Calculated properties

crystal	space group	system	theory	result
Co	P63/mmc	cleavage through a sheet of Al on Co sites in the (0001) plane, 4.78 Al per nm² or 1 per 4 primitive cells of the plane, neutral cell, cut between atomic planes 1.98 Å apart	GGA-PBEsol	normal traction Tn at rigid opening δ = 2.2 Å 5.69 GPa
cubic Cu	Fm-3m	cleavage through a sheet of interstitial H in the (111) plane, H coverage 9.04 atoms nm⁻² or 1 per 2 primitive 1×1 cells, no net cell charge, cleavage through a 2.06 Å interlayer gap	r²SCAN	normal traction Tn at rigid opening δ = 0.25 Å 14.9 GPa; normal traction Tn at rigid opening δ = 0.45 Å 17.2 GPa; normal traction Tn at rigid opening δ = 0.65 Å 16.0 GPa; normal traction Tn at rigid opening δ = 0.9 Å 12.9 GPa; normal traction Tn at rigid opening δ = 1.4 Å 7.15 GPa; normal traction Tn at rigid opening δ = 2.2 Å 2.44 GPa
cubic Al	Fm-3m	cleavage through a sheet of Ca on Al sites in the (111) plane, Ca coverage 3.63 atoms nm⁻² or 1 per 4 primitive 1×1 cells, no net cell charge, cleavage through a 2.30 Å interlayer gap	r²SCAN	normal traction Tn at rigid opening δ = 2.2 Å 2.31 GPa